DFT-r2SCAN run on Hf3Re2N (space group P4132) finished: magnetization M = 0.0 μB/atom
r2SCAN+rVV10 run on Ag1 O13 Ta3 V2 (space group C2) finished: magnetization M = 0.0 μB/atom
r2SCAN+U run on La16 Ni8 O33 (space group P-4) (remark: the magnetic order is undecided) finished: magnetization M = 0.0 μB/atom
DFT-r2SCAN run on Al4 Cd1 P4 Se1 (space group R3m) finished: magnetization M = 0.0 μB/atom
r2SCAN+rVV10 run on Al2 Cr1 Se4 (space group C2/m) finished: magnetization M = 0.0 μB/atom
r2SCAN+rVV10 run on Bi3 Cu2 I2 (space group R-3m) finished: magnetization M = 0.0 μB/atom
DFT-r2SCAN run on Hf2 O5 Pb1 (space group P-1) finished: magnetization M = 0.0 μB/atom
DFT-r2SCAN run on Ru1 Se1 Te1 (space group Pbca) finished: magnetization M = 0.0 μB/atom